Calculated properties

Q: What does HSE06 on r2SCAN+rVV10 geometries give for a free-standing (010) slab of monoclinic (P21/c) ZrO2 with 6 cation layers (2 H2O adsorbed on each surface per 27 Å² cell) (remark: not checked against measurements)?
A: The energy above the monoclinic bulk (space group P21/c), with H2O referenced to the free molecule at 0 K is -21.6 meV per cation.

Task: estimate the LDA on r2SCAN+rVV10 geometries result for a free-standing (110) slab of monoclinic (P21/c) Hf0.5Zr0.5O2 with 8 cation layers (Hf and Zr on alternating planes, each surface covered with 4 H2O per 38 Å² cell) (remark: not checked against measurements).
Answer: energy above the monoclinic bulk (space group P21/c), with H2O referenced to the free molecule at 0 K -336.8 meV per cation and E_rel of the parent crystal (reference: bulk monoclinic P21/c) 0.3 meV per cation

Q: What does r2SCAN+rVV10 give for a free-standing (111) slab of monoclinic (P21/c) HfO2 with 5 cation layers (6 H2O adsorbed on each surface per 49 Å² cell) (remark: not checked against measurements)?
A: The energy above the monoclinic bulk (space group P21/c), with H2O referenced to the free molecule at 0 K is -203.1 meV per cation.